Calculated properties

Within TM, Al$_{2}$HfNi$_{4}$Sc in P-6m2 is found to have a near-Fermi-level density of states (DOS, window half-width ≈ 0.2 eV) of 0.736 states/eV per atom.
Fe$_{6}$IrSi in R-3m (cell parameters taken from Fe$_{6}$IrGa) was studied in PBEsol, where its near-Fermi-level density of states (DOS, window half-width ≈ 0.2 eV) equals 0.811 states/eV per atom, its spin polarisation of the electronic states near the Fermi level equals -25.28 %, its VRH shear modulus G equals 70.73 GPa, its Hill-averaged Young's modulus equals 188.5 GPa, its elastic constant C$_{11}$ equals 317.2 GPa and its elastic constant C$_{12}$ equals 126.4 GPa.